Simulation summary

Sr4N2BrI (#166); hybrid DFT (HSE06); calculated direct band gap 2.953 eV
zinc-blende GaSb (F-43m), +1% biaxial strain in the (001) plane; M06-SX; calculated direct band gap 0.876 eV; E(ε) − E(0) 1.322 meV/atom; average in-plane normal stress (+ tensile, − compressive) 0.871 GPa; vs lab value: unstrained GaSb (sphalerite, F-43m): band gap 0.72 eV
Al2AsSb (#156), +1% isotropic strain within the (0001) plane; PBE0; calculated direct band gap 1.481 eV
stannite-type Cu2ZnGeTe4; HISS; calculated direct band gap 0.942 eV
Cs4Cd2SnSi (#38); hybrid DFT (HSE06); calculated direct band gap 0.622 eV
CuC2N3 (#63), +2% (001) biaxial strain, out-of-plane dimension fixed; HSE06+D3; calculated direct band gap 4.195 eV
LaGeN2F (Cmcm); evGW0@r²SCAN; calculated direct band gap 3.010 eV
GaPbIO6 (#149), +1% isotropic strain within the (0001) plane; TASK; calculated direct band gap 3.084 eV